HSE06-D3(BJ)//r²SCAN+rVV10 predicts that the etch step (*N)2(*NH)Si(OH) + HF(g) + NH3(g) → (*N)(*NH)SiF(OH) + *NH + NH3(g) (HF breaking the Si-N back bond (to *N), with NH3 as the proton's relay) on β-Si3N4(0001) with 6.0 OH and 6.0 NH per nm² (1.50 nm² cell) (remark: r2SCAN+rVV10 missed its lab check on barriers; a higher saddle may lie on the way; the saddle covers only a later part of the step; the saddle covers only part of the step; the surface is metastable, as it has a lower form) has a transition-state energy relative to the adsorbed products of 0.43 eV.
rev-vdW-DF2//r²SCAN+rVV10 predicts that the ligand transfer F* + Si(CH3)3(NMe2) → NMe2* + SiF(CH3)3, which hands NMe2 to a top Sc atom (originally bonded to 5 F) on ScF3(100), fivefold site (cell area 1.62 nm²) (remark: r2SCAN+rVV10 missed its lab check on barriers) has an activation energy E_a, referenced to the adsorbed state of 1.84 eV, an E_TS − E_separated reactants of 0.44 eV and an E_TS − E_products(ads) of 0.73 eV.
DFT (r2SCAN) predicts that Ga on Al's site next to Si on Al's site in wurtzite AlN (P63mc) (charge -1, Cs symmetry, local vibrational mode: the only one, mainly a stretch of N-Si) has a normalized kinetic energy distribution (KED) weight in the mode for a neighboring N atom 1.68 Å away from the defect's Si of 0.70, a kinetic energy distribution (KED) fraction for the Si atom in the defect of 0.20 and a tilt of the defect Si atom's oscillation direction away from the c-axis of 12 degrees.
hybrid DFT (HSE06) gives the Al-Al pair (Al_Si–Al_Si) in low quartz (silica) (charge-state-specific ground-state geometry) (remark: the supercell may bias an open shell's anisotropy; not checked against measurements) a formation energy relative to the unstrained crystal at -1.5% hydrostatic volume strain, charge -1, Fermi energy at the valence band edge of 62 meV, a formation energy relative to the unstrained crystal at +1.5% hydrostatic volume strain, charge -1, Fermi energy at the valence band edge of -65 meV, a strain-induced shift in formation energy under -2% in-plane biaxial strain on (001), q = -1, E_F = E_VBM of 172 meV, a strain-induced shift in formation energy under +2% in-plane biaxial strain on (001), q = -1, E_F = E_VBM of -205 meV, a formation energy at -1% strain under [100] uniaxial stress relative to the unstrained crystal, charge state -1, energetically most favourable orientation, Fermi level at the valence band maximum of 33 meV and a formation energy at +1% strain under [100] uniaxial stress relative to the unstrained crystal, charge state -1, energetically most favourable orientation, Fermi level at the valence band maximum of -71 meV.
DD-PBE0 on HSE06 geometries predicts that the vacancy-In pair (V_Ga–In_Ga) in beta-gallium oxide (No. 12) (charge -1, spin 1, on the Ga site with 4 O at a mean 1.84 Å and the Ga site with 6 O at a mean 2.00 Å, about Cs symmetry, nucleus: O with 2 Ga at 1.98 Å, with the most spin) has an isotropic ¹⁷O hyperfine constant A_iso of -24.7 MHz, a ¹⁷O dipolar hyperfine coupling T (A∥ = a_iso + 2T) of -68.0 MHz, a nuclear quadrupole coupling constant of ¹⁷O of -14.7 MHz and a spin-up minus spin-down electron count in the atom's Voronoi cell of 0.937 electrons.
hybrid DFT (HSE06) gives F on O's site next to interstitial H in ZrSiO4 (I41/amd) (charge -1, spin 1/2, about C1 symmetry, nucleus: O with 1 Si at 1.65 Å and 2 Zr at 2.17 to 2.25 Å, 4.49 Å from the atom with the most spin) (remark: the sign means little, as η is near 1) a nuclear quadrupole coupling constant of ¹⁷O of 3.20 MHz and a η of 0.99.
r²SCAN on HSE06 geometries gives Ga incorporated on the Si sublattice in 3C-silicon carbide (3C polytype, charge 0, spin 1/2, about C3v symmetry, nucleus: Si with 4 C at 1.88 to 1.89 Å, 3.47 Å from the atom with the most spin, mean of 3 alike) (remark: the isotropic part lacks core polarization) an isotropic HFCC of ²⁹Si of 6.39 MHz and a ²⁹Si dipolar hyperfine coupling T (A∥ = a_iso + 2T) of -0.20 MHz.
PBEsol ΔSCF on r²SCAN+rVV10 geometries predicts that a C atom (bonded to H, 2 C and Co, and to Si of the surface) of intact adsorbed CoCp(CO)2 on NiSi(010) (clean surface, Pnma indexing, b = shortest axis) (coverage = 0.89/nm2) (remark: not checked against measurements; the thin slab distorts; the surface is metastable, as it has a lower form; partly dissociated, with a bond stretched by over 18%) has a core-level C 1s binding-energy shift (relative to C bonded to H, 2 C and Co in gaseous CoCp(CO)2, after adding the adsorbate-free surface's work function) of -2.17 eV.
DFT (r2SCAN) gives substitutional F at the O site in low-density amorphous InGaZnO4 (ρ = 4.75 g/cm³) (mean value over the sites) (remark: a learned potential made the glass; not checked against measurements; a lower hop is often missed; one hop doesn't show how mobile it is) a lowest F hopping barrier, q = +1 of 1.62 eV.
hybrid DFT (HSE06) predicts that Hf on Al's site next to interstitial H in α-Al2O3 (R-3c) (net spin 1 μB at charge -1 and 0 μB at charge -2, in a metastable form at charge -1) (remark: such energies were too low in their lab check) has a vertical absorption energy for exciting an electron from the defect at charge -2 to the conduction band of 2.97 eV and a vertical luminescence energy for valence-band hole capture, initial defect charge -2 of 5.14 eV.
LC-ωPBE-D3(BJ)/SMD//B3LYP-D4 predicts that the aqueous-phase scission of the Si–Si bond in Si(OH)3-Si(OH)3 (a molecular model of silicon) by HF (with 3 extra explicit water molecules and 1 M etchant, via an associative route) (remark: this method missed its lab check) has a largest free energy barrier at 25 °C measured from the reactants or any preceding minimum of 101.2 kJ/mol and a log₁₀(k_TST/s⁻¹) per bond (25 °C, [etchant] = 1 M) of -4.9.
r²SCAN molecular dynamics gives the recoil ejection of CuH from the surface of initially bare Cu(111), then modified (added H: 13.7 per nm²) (kick along the outward normal to the group CuH as a whole with ligands that it shared with its neighbours, which has 9 Cu-Cu, 2 Cu-H and 2 H-Cu bonds to the surface and whose Cu lies 0.79 Å below the highest atom, 0.66 nm² cell at 0 K, one trajectory after a recoil of 5.716 eV, the departing fragment being the kicked atoms with any ligands that hung on them, less any that have broken away) a force pulling the departing fragment back at t = 13.95 fs of 1.19 eV/Å, a force pulling the departing fragment back at t = 26.97 fs of 0.94 eV/Å, a force pulling the departing fragment back at t = 40.17 fs of 2.13 eV/Å, a force pulling the departing fragment back at t = 55.57 fs of 2.19 eV/Å, a force pulling the departing fragment back at t = 73.17 fs of 2.25 eV/Å and a force pulling the departing fragment back at t = 99.57 fs of 1.54 eV/Å.
DFT (PBEsol) gives an isolated Cu adatom at the B-type step (triangular microfacet) on Re(0001) (remark: the same calculation in r2SCAN+rVV10 missed its lab check on barriers) an energy barrier for adatom hops across the upper terrace of 0.173 eV, a barrier to adatom hopping along the ascending step edge, on the lower terrace side of 0.448 eV, a step-edge crossing barrier for a downward hop, referenced to the adatom at the upper edge of 0.353 eV and a ΔE_ES for the hopping mechanism, E_TS(descent) − E_TS(terrace) of 0.262 eV.
rev-vdW-DF2 gives Al(CH3)2Cp adsorbed on Al/Cu-terminated η2-CuAl(001) (axes b < c < a) an adsorption zero-point energy difference, adsorbed minus free state of 0 eV, a Bader charge on the adsorbate (net) of -0.32 e, an adsorption-induced work function change at a coverage of one adsorbate per 1.23 nm² of -0.28 eV and a top harmonic vibrational frequency of the adsorbed species of 3127 cm^-1.
HSE06 ΔSCF on r²SCAN+rVV10 geometries gives a Si atom (bonded to 2 N and 2 C) of intact adsorbed SiMe2(NMe2)2 on amorphous HfO2 with 6.7 F per nm² (coverage 0.84 per nm²) (remark: its lab check passed, but had no case like this; one small patch, and a learned potential made the glass; the surface is metastable, as it has a lower form) a Si 2p3/2 binding energy (referenced to the vacuum level of the adsorbate-free surface, calibrated to one measured line) of 107.57 eV.
r²SCAN+rVV10 gives the reaction Al-O + HBr → Al-Br + H-O of one molecule with one Al-O bond in a-Al2SiO5 (breaking one 1.92 Å bond picked so that both TS and product lie low in energy, where the target Al has 5 bonds to O and the outgoing O has 3 to Al, the breaking one meeting the others at 124° and 127°) (remark: this method missed its lab check on reaction energies; a learned potential made the glass; other bonds change too; the search is unsure in glasses with a metal) a reaction free energy (25 °C, 1 bar of each gas) of -0.26 eV, a reaction free energy (400 °C, 1 bar of each gas) of 0.34 eV and a reaction free energy (900 °C, 1 bar of each gas) of 1.12 eV.